formula	system	theory	remark	result
polar orthorhombic (Pca21) ZrO2 with Ti on 12.5% of the cation sites	(001) film at +2% biaxial strain, one quasi-random Zr28Ti4O64 cell	PBEsol	not checked against measurements	lattice constant a 5.346 Å; cell length b 5.107 Å; cell parameter c 5.003 Å
the aqueous cleavage of the Si-O bond of Si(CH3)-O at a corner of the cage Si4O6, whose other corners bear H (a cluster model of a low-k organosilicate) by HF with H3O⁺	3 further explicit waters, etchant at 1 mol/L, its parts already together, associative path	ωB97M-V/SMD//B3LYP-D4	this method missed its lab check	activation free energy at 25 °C (largest rise from the reactants or any earlier minimum) 75.0 kJ/mol; log10 of the pseudo-first-order Eyring rate constant per bond in s⁻¹ at 25 °C and 1 mol/L preassociated etchant -0.3
MoNF3(ad) → MoNF2(ad) + F(ad) on β-Mo2N(001) (Mo/N-terminated)	-	harmonic transition-state theory on rev-vdW-DF2	this method missed its lab check on barriers	log10 of the forward rate coefficient in s⁻¹ at 200 °C 4.7; log10 of the forward rate coefficient in s⁻¹ at 300 °C 6.1; log10 of the forward rate coefficient in s⁻¹ at 400 °C 7.2; log10 of the reverse rate coefficient in s⁻¹ per surface site at 300 °C, for unit coverages of the reacting species 9.9
B_Co defect 2.1 Å beneath the Al/Co-terminated (110) surface of CoAl	B moves off-site on relaxation	BEEF-vdW on rescaled rev-vdW-DF2 geometries	the same calculation in rev-vdW-DF2 missed its lab check on pure metals; reference state: run without spin, though it may be magnetic	segregation energy ΔE_seg referenced to a like site 4.1 Å beneath the surface (negative values favour this site) -1.04 eV